Formula  Symmetry  System  Functional  Unpaired electrons (charge +2)  Unpaired electrons (charge +1)  Unpaired electrons (charge 0)  Local moment on the Bi atom (charge +1, in its PAW sphere) [μB]
cubic BAs  F-43m  Bi on B's site  r2SCAN meta-GGA  0.0  1  0.0  0.01